Computed values

With PBEsol, we obtain for Sr2AgO2I [R-3m] a static dielectric constant of 7.9.
As measured, Ca2O7Ta2 (monoclinic weberite polytype) has a static permittivity of 22.6 (ceramic, microwave frequency, corrected for porosity). With r2SCAN, we obtain for Ca₂O₇Ta₂ [No. 4] a static dielectric constant of 30.0.
With r²SCAN+D4, we obtain for C₈H₆Te₂ [No. 14] a static dielectric constant of 4.2.
Calculations on SrZnC2O6 [R-3] with PBEsol yield a static dielectric constant of 12.0.
With PBEsol, we obtain for Mg2ZrPbO6 [R3] a static dielectric constant of 16.7.
Calculations on BeS₃SeZn₃ [No. 156] with PBEsol yield a static dielectric constant of 8.7.
Calculations on MgZn3O4 [Pm] (+1.5% uniaxial strain along [001], other dimensions held) with PBEsol (remark: doubtful) yield a static dielectric constant of 9.0.
With PBEsol, we obtain for Sr2ZrPbO6 [Pmna] (remark: doubtful) a static dielectric constant of 38.1.
With PBEsol, we obtain for Al₂Na₂S₃Se [No. 5] a static dielectric constant of 8.1.
With PBEsol, we obtain for Cs2K2HgSb2 [R-3m] (remark: doubtful) a static dielectric constant of 8.6.
Calculations on Sn3Si2GeN8 [Cm] (at 10 GPa) with r2SCAN yield a static dielectric constant of 17.4.
Calculations on F₆Li₂Pb [No. 150] with r2SCAN yield a static dielectric constant of 7.7.
Calculations on Se₂TlYb [No. 194] with PBEsol yield a static dielectric constant of 22.7.
In experiments on unstrained FRb (NaCl structure, Fm-3m), the static permittivity is 6.5 (300 K, 500 Hz to 20 MHz). With PBEsol, we obtain for rocksalt FRb (-1% [110] uniaxial strain) a static dielectric constant of 6.9.
Calculations on ISbSr₂ [No. 166] with PBEsol (remark: doubtful) yield a static dielectric constant of 12.8.
Calculations on AuRhS2 [P63/mmc] with N12 (remark: doubtful) yield a static dielectric constant of 13.5.
With PBEsol, we obtain for LiHfIrGe [F-43m] a static dielectric constant of 26.6.
Measurements on LaYO3 (Pnma) find a static permittivity of 29 (film, La2O3 and Y2O3 combined 1:1). With PBEsol, we obtain for LaYO3 [P3m1] a static dielectric constant of 21.7.
Experimentally, KTa0.50Nb0.50O3 (alloy) has a static permittivity of 290 (at 12.5 GHz, 350 nm film on R-plane sapphire, resonant cavity). With PBEsol, we obtain for K2TaNbO6 [Cm] (-1% uniaxial strain along [001]) a static dielectric constant of 81.9.
Calculations on CdKMg₃P₃ [No. 25] with PBEsol yield a static dielectric constant of 19.4.
With PBEsol, we obtain for ordered Ga₀.₂Al₀.₈N [No. 87] a static dielectric constant of 22.1.
With PBEsol, we obtain for CoLiSiZr [No. 216] a static dielectric constant of 34.2.
Calculations on Ga3Al3P4As2 [P3m1] with PBEsol yield a static dielectric constant of 12.2.
When MgO4W (P2/c) is measured, the static permittivity is 18 (298 K, component eps11, 5-500 kHz). Calculations on MgO₄W [No. 88] with PBEsol yield a static dielectric constant of 21.7.